compound	space group	system	theory	remark	result
CdSn5S6	Pm	+1.5% biaxial strain in the (010) plane	r2SCAN meta-GGA	-	m_h* (harmonic average over directions) 0.395 m_0
Sc2LuAlO6	P-6m2	+3% uniaxial strain along [0001]	GGA-PBEsol	doubtful	m_h* (harmonic average over directions) 1.061 m_0
InGaS2	P-6m2	+2% biaxial strain in the (0001) plane, other dimensions held	PBE+D3(BJ)	-	m_h* (harmonic average over directions) 0.321 m_0; strain energy per atom 5.946 meV atom⁻¹; direction-averaged in-plane stress σ_ip (positive for tension) 2.131 GPa
Sr2HfTiO6	Amm2	-1% uniaxial strain along [010]	GGA-PBE	doubtful	m_h* (harmonic average over directions) 1.418 m_0